{"compound": "tantalum trialuminide", "space_group": "I4/mmm, #139", "system": "0.2 at.% excess Al, D022 structure", "method": "RPBE + dilute-defect thermodynamics", "remark": "the same calculation in r2SCAN missed its lab check on diffusion in compounds; a lower path may exist", "total effective activation energy (vacancy formation plus migration) for diffusion perpendicular to the c axis by Ta vacancies at 300 °C [eV]": 3.96, "Q_eff for basal-plane diffusion via divacancies at 300 °C, E_f + Em [eV]": 3.92}